First-principles data

| Formula | Space group | System | Method | Remark | Effective mass of electrons [m_e] |
|---|---|---|---|---|---|
| O₈PSbSrZr | No. 8 | in the SrZrSbAsO₈ lattice | DFT-PBEsol | - | 0.83 |
| Cd₃Cl₃Sb | No. 6 | - | r²SCAN+D4 | - | 0.23 |
| AsNaSn | No. 186 | - | TASK | - | 0.30 |
| C₆H₄BClF₃PO₂ | No. 15 | - | rVV10 | - | 5.81 |
| B₃Ca₂N₆NaSr₂ | No. 69 | - | DFT-HSE06 | - | 0.39 |
| CO₂ | No. 136 | at 1.5 gigapascals | r²SCAN+D3(BJ) | - | 0.74 |
| C4H6 | C2/m | -2.25% biaxial strain in the (001) plane, other dimensions held | HSE06+D3(BJ) | - | 0.64 |
| PbMgLa2O5 | Immm | - | DFT-PBEsol | - | 0.43 |
| C8H16N2O8S2 | P-1 | at 6 GPa | rVV10 | doubtful: the cell isn't fully relaxed | 3.76 |
| CdGeK₂Te₄ | No. 121 | - | DFT-r2SCAN | - | 0.34 |
| BCuSSe | No. 9 | - | DFT-r2SCAN | - | 0.43 |
| SnGe4S3Te2 | R3m | - | TPSS | - | 0.28 |
| AlGaS₄Zn | No. 82 | (001) in-plane biaxial strain of -1.2% | DFT-r2SCAN | - | 0.29 |
| AuLuSSe | No. 12 | - | AM05 | - | 0.16 |
| AlCl₆Cs₂Tl | No. 225 | - | DFT-PBEsol | - | 0.43 |
| GeSi5 | P-3m1 | - | DFT (LDA) | doubtful: the gap is so narrow that the bands may be inverted | 0.27 |